Nb2Cu (Fmmm); PBEsol; unit cell dimension a 3.460 Å; unit-cell parameter b 4.121 Å; lattice constant c 13.04 Å; theoretical density 8.905 g cm⁻³; mean nearest-neighbour (NN) spacing 2.690 Å
Rb2NaLiZn2Se4 (C222); PET-OMat-S (machine-learned potential); enthalpy of formation -1.00 eV/atom
Mg2ScPd2 (C2/m); WC; average DOS within approximately ±0.2 eV of the Fermi level 0.484 states/eV per atom
K2TiH6 (P-62m); WC (remark: without LO-TO splitting); top zone-centre optical mode 1447 cm^-1